Computed values

1. Mg₂Sc₂Pd₃Pt₉ [I4/mmm, #139]: r2SCAN heat of formation -0.83 eV/atom
2. CsRb2Cr3Se6 [Cm]: r2SCAN heat of formation -1.08 eV/atom
3. Ca₂ZnO₃ [Cmc2₁, #36]: SevenNet-l3i5+D3(BJ) (machine-learned potential) heat of formation -2.46 eV/atom
4. Sc₄Ir₃RhPt₄Zn₄ [P-43m, #215]: r2SCAN heat of formation -0.87 eV/atom
5. Mg₄Mn₃CdS₄Te₄ [Cm, #8]: HSE06 heat of formation -1.06 eV/atom
6. In₃GaScAlP₆ [C2, #5]: rSCAN (remark: doubtful: it includes the strain energy of another functional's geometry) heat of formation -0.57 eV/atom
7. ZrNiIr [Imma, #74]: LDA (remark: doubtful: it includes the strain energy of another functional's geometry) heat of formation -0.64 eV/atom
8. ScBi2Se2S2Cl [Cm]: r2SCAN (remark: doubtful: it includes the strain energy of another functional's geometry) heat of formation -1.07 eV/atom
9. Sc₃Zr [P4/mmm, #123]: PET-OMat-S (machine-learned potential) heat of formation 0.04 eV/atom
10. NbW₂S₃Te₂Se [Cm, #8]: r2SCAN+D3(BJ)-ATM heat of formation -0.72 eV/atom
11. Li₄SiGeS₆ [Cm, #8]: PBEsol+D3(BJ) heat of formation -1.10 eV/atom
12. TiNb₂N₃ [P-6m2, #187]: r2SCAN heat of formation -1.53 eV/atom